DFT results

Compound & System & Method & Remark & Result \\
\hline
an O vacancy holding one H in amorphous In-Ga oxide (In:Ga = 1:1) & mean over sites & HSE06 + transition-state theory with r2SCAN prefactors & a learned potential made the glass; not checked against measurements; in r2SCAN it would probably ionise first at some sites & log10 of the lowest-barrier hop's rate per second (charge +1, H moves among the metals, at 100 °C) -7.1; log10 of the lowest-barrier hop's rate per second (charge +1, H moves among the metals, at 250 °C) -1.3 \\
interstitial hydrogen in amorphous indium aluminum zinc oxide (In:Al:Zn = 3:1:2) & per-site values, averaged & HISS + transition-state theory with r2SCAN prefactors & a learned potential made the glass; not checked against measurements; in r2SCAN it would probably ionise first at some sites & log10 of the lowest-barrier hop's rate per second (charge -1, H moves among the metals, at 100 °C) 2.2; log10 of the lowest-barrier hop's rate per second (charge -1, H moves among the metals, at 250 °C) 5.3; log10 of the lowest-barrier hop's rate per second (charge -1, H moves among the metals, at 400 °C) 7.0 \\
Cl on O's site in amorphous In-Ga-Zn oxide (In:Ga:Zn = 4:2:3) & mean over sites & r2SCAN + transition-state theory & a learned potential made the glass; not checked against measurements; a lower hop is often missed; one hop doesn't show how mobile it is & log10 of the lowest-barrier hop's rate per second (charge +1, Cl moves to another place, at 100 °C) -8.1; log10 of the lowest-barrier hop's rate per second (charge +1, Cl moves to another place, at 250 °C) -2.2; log10 of the lowest-barrier hop's rate per second (charge +1, Cl moves to another place, at 400 °C) 1.0 \\
interstitial hydrogen in amorphous indium magnesium oxide (In:Mg = 5:1) & per-site values, averaged & DD-PBE0 + transition-state theory with r2SCAN prefactors & a learned potential made the glass; not checked against measurements; in r2SCAN it would probably ionise first at some sites; leaves out hops that are too fast for the theory, which lowers the mean & log10 of the lowest-barrier hop's rate per second (charge -1, H moves among the metals, at 100 °C) 2.9; log10 of the lowest-barrier hop's rate per second (charge -1, H moves among the metals, at 250 °C) 5.7; log10 of the lowest-barrier hop's rate per second (charge -1, H moves among the metals, at 400 °C) 7.3 \\
substitutional fluorine impurity (F_O) in low-density (4.75 g cm⁻³) amorphous InGaZnO$_4$ & per-site values, averaged & DD-PBE0 + transition-state theory with r2SCAN prefactors & a learned potential made the glass; not checked against measurements; a lower hop is often missed; one hop doesn't show how mobile it is & log10 of the lowest-barrier hop's rate per second (charge +1, F moves to another place, at 100 °C) -9.3; log10 of the lowest-barrier hop's rate per second (charge +1, F moves to another place, at 250 °C) -2.8; log10 of the lowest-barrier hop's rate per second (charge +1, F moves to another place, at 400 °C) 0.8 \\
interstitial hydrogen in amorphous indium hafnium zinc oxide (In:Hf:Zn = 3:1:2) & per-site values, averaged & HSE06 + transition-state theory with r2SCAN prefactors & a learned potential made the glass; not checked against measurements; in r2SCAN it would probably ionise first at some sites & log10 of the lowest-barrier hop's rate per second (charge -1, H moves among the metals, at 100 °C) 0.4; log10 of the lowest-barrier hop's rate per second (charge -1, H moves among the metals, at 250 °C) 4.0; log10 of the lowest-barrier hop's rate per second (charge -1, H moves among the metals, at 400 °C) 6.0 \\
single hydrogen atom at an oxygen vacancy site in amorphous In-Ga-Sn oxide, cation ratio In:Ga:Sn = 1:1:1 & per-site values, averaged & HSE06 + transition-state theory with r2SCAN prefactors & a learned potential made the glass; not checked against measurements; in r2SCAN it would probably ionise first at some sites & log10 of the lowest-barrier hop's rate per second (charge +1, from H on metal to a hydroxyl, at 100 °C) -2.4; log10 of the lowest-barrier hop's rate per second (charge +1, from H on metal to a hydroxyl, at 250 °C) 2.0; log10 of the lowest-barrier hop's rate per second (charge +1, from H on metal to a hydroxyl, at 400 °C) 4.5 \\
interstitial O in amorphous In-Zn oxide (In:Zn = 1:3) & mean over sites & DD-PBE0 + transition-state theory with r2SCAN prefactors & a learned potential made the glass; not checked against measurements; it may sooner change its charge at some sites; a lower hop is often missed & log10 of the lowest-barrier hop's rate per second (charge -2, the spare oxide ion moves on, at 100 °C) 3.5; log10 of the lowest-barrier hop's rate per second (charge -2, the spare oxide ion moves on, at 250 °C) 6.2; log10 of the lowest-barrier hop's rate per second (charge -2, the spare oxide ion moves on, at 400 °C) 7.7 \\
interstitial hydrogen in amorphous indium tin zinc oxide (In:Sn:Zn = 1:1:1) & per-site values, averaged & HISS + transition-state theory with r2SCAN prefactors & a learned potential made the glass; not checked against measurements; in r2SCAN it would probably ionise first at some sites; a larger cell would probably lower r2SCAN's barrier at some sites & log10 of the lowest-barrier hop's rate per second (charge -1, H moves among the metals, at 100 °C) -1.4; log10 of the lowest-barrier hop's rate per second (charge -1, H moves among the metals, at 250 °C) 2.9; log10 of the lowest-barrier hop's rate per second (charge -1, H moves among the metals, at 400 °C) 5.2 \\
interstitial H in amorphous In-Ga-Zn oxide (In:Ga:Zn = 2:1:2) & mean over sites & HSE06 (relaxed in HSE06) + transition-state theory with r2SCAN prefactors & a learned potential made the glass; not checked against measurements & log10 of the lowest-barrier hop's rate per second (charge +1, the proton moves to another O, at 100 °C) 3.7 \\
oxygen vacancy in amorphous In–Y–O (In:Y = 5:1) & per-site values, averaged & DD-PBE0 + transition-state theory with r2SCAN prefactors & a learned potential made the glass; not checked against measurements & log10 of the lowest-barrier hop's rate per second (charge +2, the vacancy moves, at 100 °C) 4.0; log10 of the lowest-barrier hop's rate per second (charge +2, the vacancy moves, at 250 °C) 6.6; log10 of the lowest-barrier hop's rate per second (charge +2, the vacancy moves, at 400 °C) 8.0 \\
interstitial chlorine in amorphous gallium zinc oxide (Ga:Zn = 1:1) & per-site values, averaged & HISS + transition-state theory with r2SCAN prefactors & a learned potential made the glass; not checked against measurements; a lower hop is often missed; one hop doesn't show how mobile it is & log10 of the lowest-barrier hop's rate per second (charge -1, Cl moves to another place, at 100 °C) -5.9; log10 of the lowest-barrier hop's rate per second (charge -1, Cl moves to another place, at 250 °C) -0.6; log10 of the lowest-barrier hop's rate per second (charge -1, Cl moves to another place, at 400 °C) 2.4 \\
amorphous SnO$_2$ containing an H_i defect & per-site values, averaged & DD-PBE0 + transition-state theory with r2SCAN prefactors & a learned potential made the glass; not checked against measurements & log10 of the lowest-barrier hop's rate per second (charge +1, the proton moves to another O, at 100 °C) 5.3; log10 of the lowest-barrier hop's rate per second (charge +1, the proton moves to another O, at 250 °C) 7.4; log10 of the lowest-barrier hop's rate per second (charge +1, the proton moves to another O, at 400 °C) 8.6 \\
F on O's site in amorphous In-Ga-Zn oxide (In:Ga:Zn = 1:4:1) & mean over sites & HSE06 + transition-state theory with r2SCAN prefactors & a learned potential made the glass; not checked against measurements; a lower hop is often missed; one hop doesn't show how mobile it is & log10 of the lowest-barrier hop's rate per second (charge +1, F moves to another place, at 100 °C) -8.8; log10 of the lowest-barrier hop's rate per second (charge +1, F moves to another place, at 250 °C) -2.6; log10 of the lowest-barrier hop's rate per second (charge +1, F moves to another place, at 400 °C) 0.8 \\
interstitial fluorine in amorphous indium zinc oxide (In:Zn = 1:5) & per-site values, averaged & HSE06 (relaxed in HSE06) + transition-state theory with r2SCAN prefactors & a learned potential made the glass; not checked against measurements; a lower hop is often missed; one hop doesn't show how mobile it is & log10 of the lowest-barrier hop's rate per second (charge -1, F moves to another place, at 100 °C) 0.3; log10 of the lowest-barrier hop's rate per second (charge -1, F moves to another place, at 250 °C) 4.1; log10 of the lowest-barrier hop's rate per second (charge -1, F moves to another place, at 400 °C) 6.1 \\
an O vacancy in amorphous Ga-Sn oxide (Ga:Sn = 1:1) & mean over sites & DD-PBE0 + transition-state theory with r2SCAN prefactors & a learned potential made the glass; not checked against measurements & log10 of the lowest-barrier hop's rate per second (charge +2, the vacancy moves, at 100 °C) 2.7; log10 of the lowest-barrier hop's rate per second (charge +2, the vacancy moves, at 250 °C) 5.6; log10 of the lowest-barrier hop's rate per second (charge +2, the vacancy moves, at 400 °C) 7.2 \\
interstitial chlorine in amorphous indium gallium zinc oxide (In:Ga:Zn = 2:1:1) & per-site values, averaged & DD-PBE0 + transition-state theory with r2SCAN prefactors & a learned potential made the glass; not checked against measurements; a lower hop is often missed; one hop doesn't show how mobile it is & log10 of the lowest-barrier hop's rate per second (charge -1, Cl moves to another place, at 100 °C) -8.8; log10 of the lowest-barrier hop's rate per second (charge -1, Cl moves to another place, at 250 °C) -2.4; log10 of the lowest-barrier hop's rate per second (charge -1, Cl moves to another place, at 400 °C) 1.1 \\
single H trapped at an O vacancy in amorphous Sn–Zn–O with an Sn:Zn cation ratio of 1:1 & per-site values, averaged & HSE06 (relaxed in HSE06) + transition-state theory with r2SCAN prefactors & a learned potential made the glass; not checked against measurements; in r2SCAN it would probably ionise first at some sites & log10 of the lowest-barrier hop's rate per second (charge +1, from H on metal to a hydroxyl, at 100 °C) 1.8; log10 of the lowest-barrier hop's rate per second (charge +1, from H on metal to a hydroxyl, at 250 °C) 5.0; log10 of the lowest-barrier hop's rate per second (charge +1, from H on metal to a hydroxyl, at 400 °C) 6.9 \\
interstitial O$_2$ in an amorphous In–Ga–Zn oxide with atomic ratio In:Ga:Zn = 4:1:1 & void-adjacent site average & HSE06 (relaxed in HSE06) + transition-state theory with r2SCAN prefactors & a learned potential made the glass; not checked against measurements; it may sooner change its charge at most sites; a lower hop is often missed; one hop doesn't show how mobile it is & log10 of the lowest-barrier hop's rate per second (charge 0, O2 moves to another place, at 100 °C) -11.5; log10 of the lowest-barrier hop's rate per second (charge 0, O2 moves to another place, at 250 °C) -4.7; log10 of the lowest-barrier hop's rate per second (charge 0, O2 moves to another place, at 400 °C) -1.0 \\
an O vacancy holding two H in amorphous In-Ga-Zn oxide (In:Ga:Zn = 1:1:2) & mean over sites & HSE06 (relaxed in HSE06) + transition-state theory with r2SCAN prefactors & a learned potential made the glass; not checked against measurements; in r2SCAN it would probably ionise first at some sites & log10 of the lowest-barrier hop's rate per second (charge 0, from two H on metals to H2, at 100 °C) -2.1; log10 of the lowest-barrier hop's rate per second (charge 0, from two H on metals to H2, at 250 °C) 2.4 \\
an O vacancy holding one H in amorphous In-Si-Zn oxide (In:Si:Zn = 3:1:2) & mean over sites & DD-PBE0 + transition-state theory with r2SCAN prefactors & a learned potential made the glass; not checked against measurements & log10 of the lowest-barrier hop's rate per second (charge +1, H moves among the metals, at 100 °C) -6.1; log10 of the lowest-barrier hop's rate per second (charge +1, H moves among the metals, at 250 °C) -0.7; log10 of the lowest-barrier hop's rate per second (charge +1, H moves among the metals, at 400 °C) 2.3 \\
single hydrogen atom at an oxygen vacancy site in amorphous In-Ga-Sn oxide, cation ratio In:Ga:Sn = 4:1:1 & per-site values, averaged & HISS + transition-state theory with r2SCAN prefactors & a learned potential made the glass; not checked against measurements; in r2SCAN it would probably ionise first at some sites & log10 of the lowest-barrier hop's rate per second (charge +1, H moves among the metals, at 100 °C) -13.4; log10 of the lowest-barrier hop's rate per second (charge +1, H moves among the metals, at 250 °C) -5.8; log10 of the lowest-barrier hop's rate per second (charge +1, H moves among the metals, at 400 °C) -1.5 \\
oxygen vacancy in amorphous In–Ga–O (In:Ga = 3:1) & per-site values, averaged & HSE06 + transition-state theory with r2SCAN prefactors & a learned potential made the glass; not checked against measurements; leaves out hops that are too fast for the theory, which lowers the mean & log10 of the lowest-barrier hop's rate per second (charge +2, the vacancy moves, at 100 °C) 5.8 \\
interstitial chlorine in amorphous indium zinc oxide (In:Zn = 1:1) & per-site values, averaged & HISS + transition-state theory with r2SCAN prefactors & a learned potential made the glass; not checked against measurements; a lower hop is often missed; one hop doesn't show how mobile it is & log10 of the lowest-barrier hop's rate per second (charge -1, Cl moves to another place, at 100 °C) -5.0; log10 of the lowest-barrier hop's rate per second (charge -1, Cl moves to another place, at 250 °C) 0.1; log10 of the lowest-barrier hop's rate per second (charge -1, Cl moves to another place, at 400 °C) 2.9 \\